Calculated properties

crystal, symmetry, functional, number of 3p electrons per silicon atom in filled states, mean energy of the filled silicon 3p states measured from the valence band edge [eV]
cubic FeMnNbSi, F-43m, r2SCAN meta-GGA, 3.0, -4.42